[DFT-LDA] Bi1 Sb3 Se4 Te2 in R3m: mean atomic volume = 27.7 Å³/atom
[DFT (PBEsol)] GaAlP2 in I-42d, +3% biaxial strain in the (001) plane: mean atomic volume = 20.9 Å³/atom
[SevenNet-l3i5 (machine-learned potential)] Cd1 Se2 Te3 Zn4 in R3m: lowest zone-center optical phonon frequency (negative if imaginary) = 25.60 1/cm
[vdW-DF3-opt2] Mg1 Ru1 Sc2 in P4/mmm: electronic DOS in a window of about ±0.2 eV centered on the Fermi energy = 0.566 states/eV per atom, mean Fermi velocity ⟨v_F⟩ = 3.373 10⁵ m/s
[DFT (PBEsol)] Ag1 Ge2 La2 Pd1 in P6̄m2: mean atomic volume = 22.9 Å³/atom
[MACE-MPA-0 (machine-learned potential)] In1 S3 Sc6 Tl2 in C2/m: ΔH_f = -1.14 eV per atom
[hybrid DFT (HSE06)] Au1 Ca2 Ga3 in Cm: Θ_D (elastic) = 288.8 K
[DFT (r2SCAN)] C1 Si1 Sn6 in P3m1: lowest zone-center optical phonon frequency (negative if imaginary) = 28.77 1/cm
[MACE-MPA-0 (machine-learned potential)] Mg1 Sc1 Zr2 in P4mm: lowest zone-center optical phonon frequency (negative if imaginary) = 95.51 1/cm
[DFT (r2SCAN)] As1 La2 Sb1 in R3̄m: electronic DOS in a window of about ±0.2 eV centered on the Fermi energy = 0.071 states/eV per atom
[DFT (PBEsol)] C2 Hf4 In1 Se1 in P6̄m2: c33 = 286.4 GPa, c44 = 111.9 GPa, Poisson's ratio from the Hill-averaged bulk and shear moduli = 0.206, longitudinal wave velocity of the polycrystalline aggregate = 5.060 km/s, polycrystalline transverse sound velocity = 3.078 km/s, Θ_D (elastic) = 398.8 K
[DFT (PBEsol)] CaGa2S2Te2 in C2: polycrystalline transverse sound velocity = 1.820 km/s, Θ_D (elastic) = 199.1 K
[DFT (r2SCAN)] Cd2 Hg2 Se3 Te1 in Pm: a-axis lattice constant = 7.233 Å, unit-cell edge length b = 4.427 Å, unit cell dimension c = 7.683 Å, crystallographic density D_x = 6.686 g/cm³, mean NN distance = 2.682 Å, interaxial angle β in the conventional cell = 90.05 degrees
[SevenNet-l3i5 (machine-learned potential)] Mg1 Pd1 Pt1 Sn1 in F4̄3m: c11 = 125.7 GPa, c12 = 137.5 GPa, c44 = 47.72 GPa
[DFT (PBEsol)] Cd1 Mg1 Te4 Zn2 in Cm: harmonic mean of the directional hole effective masses = 0.225 m_e, VRH shear modulus G = 17.19 GPa, Young's modulus (Voigt–Reuss–Hill average) = 45.61 GPa, highest Gamma-point phonon wavenumber of the calculated cell = 260.1 1/cm, Poisson's ratio from the Hill-averaged bulk and shear moduli = 0.327, longitudinal wave velocity of the polycrystalline aggregate = 3.564 km/s
[HSE12] Ag2 Au1 Se4 Ti1 Tl1 in P4̄2m: lowest zone-center optical phonon frequency (negative if imaginary) = 25.48 1/cm